Calculated properties

Al₂GaPd₂NiHf₃ [Amm2]
functional: DFT-r2SCAN
EFG Vzz (Al): -0.89 ×10²¹ V/m²
Al quadrupolar asymmetry parameter ηQ: 0.59
modulus of the aluminum nuclear quadrupole coupling e²Qq/h: 3.17 MHz
highest nuclear quadrupole resonance frequency of aluminum: 0.896 MHz

Pd₂IrSc₈ [C2/m]
functional: DFT-r2SCAN
real dielectric function ε1(633 nm): 1.1
absorptive part ε2 of the complex permittivity for 633 nm light: 16

GaPdPr [Pnma]
functional: DFT-r2SCAN
R(450 nm): 42 %
R(550 nm): 49 %
R(633 nm): 59 %
R(650 nm): 59 %

Y3HfPd12 [P4/mmm]
functional: DFT-r2SCAN
avg. Bader vol. (Y): 13.2 Å³
avg. Bader vol. (Hf): 12.5 Å³
avg. Bader vol. (Pd): 18.1 Å³

W2Ni6Ru [C2/m]
functional: DFT-r2SCAN
R(450 nm): 63 %
R(550 nm): 64 %
R(633 nm): 63 %
R(650 nm): 63 %

NiPbTeO₆ [P3̄1c]
functional: r²SCAN+U
first-neighbor distance r(Te–O): 1.94 Å
first-neighbor distance r(Ni–O): 2.15 Å
first-neighbor distance r(Pb–O): 2.17 Å

SrB₅O₇F₃ [Cmc2₁]
functional: DFT-r2SCAN
energy offset between the first and second valence bands: 0.00 eV

AuKI₃ [P2₁/c]
functional: r²SCAN+rVV10
average QTAIM charge of K: 0.85 e
average QTAIM charge of Au: 0.07 e
average QTAIM charge of I: -0.30 e

ZnPtNi₄ [Cmmm]
functional: DFT-r2SCAN
nearest-neighbour Ni–Ni distance: 2.44 Å
first-neighbor distance r(Pt–Zn): 2.55 Å

AlLaBa [Cmcm]
functional: DFT-r2SCAN
theoretical VBM–CBM gap: 0.00 eV

Ga₂ZnPdSr [I4̄m2]
functional: DFT-r2SCAN
EFG Vzz (Sr): -0.68 ×10²¹ V/m²
Sr quadrupolar asymmetry parameter ηQ: 0.00
modulus of the strontium nuclear quadrupole coupling e²Qq/h: 5.04 MHz
highest nuclear quadrupole resonance frequency of strontium: 0.840 MHz
EFG Vzz (Pd): 4.75 ×10²¹ V/m²
Pd quadrupolar asymmetry parameter ηQ: 0.00

ZnAu₂Ba [R3̄m]
functional: DFT-r2SCAN
enthalpy of formation: -0.61 eV per atom

Cu₄ScSi₂ [P4₂/mnm]
functional: DFT-r2SCAN
imaginary part of the interband dielectric function at 3 eV: 12
imaginary part of the interband dielectric function at 5 eV: 8.5

EuSrI₄ [P2/m]
functional: r²SCAN+rVV10 shifted to the HSE06 gap
n(589 nm) for E ⊥ bc: 1.85
c-axis refractive index at 589 nm: 1.88
nb(589 nm): 1.89

PI₃ (phosphorus triiodide) [P3̄1m]
functional: DFT-HSE06
theoretical minimum direct band gap: 2.33 eV
theoretical Eg (with SOC): 2.01 eV
theoretical direct band gap with SOC: 2.09 eV

UNpO4 [R-3m]
functional: r²SCAN+U
enthalpy of formation: -3.73 eV per atom

Rb₂GeCl₄F₂ [C2/m]
functional: r²SCAN+rVV10
avg. Bader vol. (Rb): 26.4 Å³
avg. Bader vol. (Ge): 7.5 Å³
avg. Bader vol. (Cl): 30.1 Å³
avg. Bader vol. (F): 17.1 Å³

ordered Cs₀.₂₅Rb₀.₂₅Na₀.₅Cl [P2/m]
functional: r²SCAN+rVV10
atomic volume: 29.0 Å³ per atom

PtPd₂Ni₆Ca₃ [R3̄m]
functional: DFT-r2SCAN
net magnetization: 0.24 μB/atom

IrNiAs₆ [C2/m]
functional: DFT-r2SCAN
ρλ product along the least favorable axis: 42.0 ×10⁻¹⁶ Ω m²

AuNiMg₂ [P4/mmm]
functional: DFT-r2SCAN
absorption cross section per particle volume (C_abs/V) for a small sphere immersed in water, 400 to 700 nm: 14 μm²/μm³
absorption cross section per particle volume (C_abs/V) for a small sphere immersed in water, 700 to 1350 nm: 5.1 μm²/μm³

BiNi₂Sc₂Sb [Pm]
functional: DFT-r2SCAN
avg. Bader vol. (Sc): 11.5 Å³
avg. Bader vol. (Ni): 17.1 Å³
avg. Bader vol. (Bi): 30.1 Å³
avg. Bader vol. (Sb): 28.6 Å³

ScCo4Sb2 [P42/mnm]
functional: DFT-r2SCAN
magnetic polarization J: 0.66 T
spin polarization at EF: -48 %

GdNpCl6 [C2]
functional: r²SCAN+rVV10
electron effective mass for density of states calculations: 33 m_0
effective conduction band density of states (300 K): 4.8e+21 cm⁻³
separation between the lowest conduction band and the next one of the same spin: 0.05 eV
hole density-of-states effective mass: 21 m_0
valence-band effective DOS at room temperature: 2.4e+21 cm⁻³
valence-band separation Ev1 − Ev2 within the VBM spin channel: 0.11 eV